Computed values

compound; space group; theory; CBM effective mass [m₀]
RbSnBr2Cl; I4/mcm; r²SCAN+rVV10; 0.39